r2SCAN meta-GGA run on Ru₂MnNb [P4/mmm, #123] (remark: metallic, and in good metals electrons carry most of the heat) finished: bulk modulus divided by modulus of rigidity = 2.04, vl = 6.18 km s⁻¹, transverse sound velocity = 3.37 km s⁻¹, vm = 3.75 km s⁻¹, Debye temperature = 456 K, κ_min = 1.2 W/m·K
r2SCAN meta-GGA run on CrYbSb₃ [Pbcm, #57] finished: principal component of the electric field gradient at the chromium site = -0.59 ×10²¹ V/m², asymmetry parameter η of the Cr EFG tensor = 0.67, magnitude of the Cr quadrupole coupling constant = 2.15 MHz, highest NQR transition frequency for Cr = 1.15 MHz
r²SCAN+U run on CdCuLi₂Cl₆ [C2/c, #15] finished: depth of the opposite-spin VBM below the overall VBM = 0.14 eV, energy separation between the spin-up and spin-down conduction band minima = 3.15 eV
r²SCAN+rVV10 run on PuPa₃K₃Te₈ [R3̄m, #166] finished: formation energy = -1.2 eV/atom
r2SCAN meta-GGA run on ScZrIrCu [F-43m] finished: formation energy = -0.7 eV/atom
r2SCAN meta-GGA run on Pd₆Ti₅Hf [Cmmm, #65] finished: magnetization = 0.020 T, degree of spin polarisation at the Fermi energy = 1 %
r2SCAN meta-GGA run on AgSc₂Si₂ [P4/mbm, #127] finished: avg. Im ε_inter for λ from 800 to 2500 nm = 25
r2SCAN meta-GGA run on Y6RhIn2 [P-62m] finished: magnetization M = 0.3 μ_B/atom
r2SCAN meta-GGA run on Zn₆Ca₅Ba [Cmmm, #65] finished: unscreened intraband plasma energy = 4.19 eV, lowest of the three principal unscreened plasma energies = 3.75 eV, ħω of the lowest plasmon = 9.30 eV, Q_LSP (−ε′/ε″) at 633 nm = 0.47, solar absorptance αs (opaque) = 31 %, visible transmittance T_vis at a film thickness of 10 nm = 37 %
r2SCAN meta-GGA run on Ba5Sr4Ca3 [P-1] finished: shear modulus = 6.3 GPa, Young's modulus = 15.8 GPa, Poisson's ratio = 0.26, crystallographic density Dx = 2.79 g/cm3, bulk modulus (K) = 10.9 GPa, universal anisotropy = 2.9
HSE06 hybrid DFT run on InNiFe₂N [P4/mmm, #123] finished: calculated Eg = 0.0 eV
r²SCAN+rVV10 run on AuMgFrS₂ [Cmme, #67] finished: energy above hull (E_hull) = 0.0 meV atom⁻¹, crystallographic density Dx = 6.21 g/cm3, formation energy with SOC = -1.189 eV/atom
r2SCAN meta-GGA run on In₂Ba₃Ge₃ [Cmcm, #63] finished: Im ε_inter at ħω = 3 eV = 18, Im ε_inter at ħω = 5 eV = 5.1
r2SCAN meta-GGA run on InAuYb [P6̄2m, #189] (remark: metallic, and in good metals electrons carry most of the heat) finished: bulk modulus divided by modulus of rigidity = 2.57, vl = 3.11 km s⁻¹, transverse sound velocity = 1.57 km s⁻¹, vm = 1.76 km s⁻¹, Debye temperature = 185 K, κ_min = 0.43 W/m·K
HSE06 hybrid DFT run on Os₃UK₂O₁₂ [C2, #5] finished: calculated minimum vertical gap between the valence and conduction bands = 0.72 eV
r2SCAN meta-GGA run on ZnFeV [P3m1, #156] finished: average Bader charge of V = 0.67 e, average Bader charge of Fe = -0.35 e, average Bader charge of Zn = -0.32 e
HSE06 hybrid DFT run on C4H6Cl2N2OV [P-1] finished: calculated minimum vertical gap between the valence and conduction bands = 4.12 eV
r2SCAN meta-GGA run on Au₂AgSrGe [Imm2, #44] finished: real part of the dielectric constant at a wavelength of 633 nm = -4.4, absorptive part ε2 of the complex permittivity for 633 nm light = 15
r2SCAN meta-GGA run on Pd12Au6In [R-3] finished: number of 5p electrons per indium atom in filled states = 1.9, In 5p-band center vs. EF (occupied states) = -3.56 eV
r²SCAN+U run on FeCoF₄ [P2₁/c, #14] finished: C11 = 151 GPa, C12 = 102 GPa, C13 = 91.2 GPa, C22 = 127 GPa, C23 = 96.7 GPa, C33 = 175 GPa
r²SCAN+U run on Cs2LiVF6 [C2/m] finished: magnitude of the Li quadrupole coupling constant = 0.112 MHz, highest NQR transition frequency for Li = 0.057 MHz, principal component of the electric field gradient at the vanadium site = -8.61 ×10²¹ V/m², asymmetry parameter η of the V EFG tensor = 0.71, magnitude of the V quadrupole coupling constant = 10.8 MHz, highest NQR transition frequency for V = 2.20 MHz
r²SCAN+rVV10 run on C₈H₄O₈Pb₂ [P1̄, #2] finished: C44 = 22.7 GPa, C55 = 15.2 GPa, C66 = 31.2 GPa, C14 = 4.6 GPa, C15 = 11.8 GPa, C16 = 6.3 GPa
r²SCAN+rVV10 run on GaTlCs₂Cl₆ [Fm3̄m, #225] finished: energy above hull (E_hull) = 31 meV atom⁻¹, cohesive energy (E_coh) = 3.27 eV/atom, crystallographic density Dx = 4.08 g/cm3, formation energy with SOC = -1.770 eV/atom
r2SCAN meta-GGA run on SmCr4Al8 [I4/mmm] finished: formation energy = -0.3 eV/atom